PBEsol run on single Au adatom at a close-packed step on vicinal Cu(100) (remark: the same calculation in r2SCAN+rVV10 missed its lab check on barriers) finished: upper-terrace surface diffusion activation energy, hop mechanism = 0.618 eV, E_d for hopping along the lower side of the step edge = 0.337 eV, E_hop for descent over the step (from the upper edge) = 0.825 eV, additional step-edge barrier for hopping down, taken as descent saddle energy minus terrace saddle energy = 0.245 eV, descent saddle-point energy for the exchange mechanism, relative to the upper-edge adsorption site = 0.737 eV, Ehrlich–Schwoebel barrier for exchange (step-descent saddle energy minus terrace saddle energy) = 0.157 eV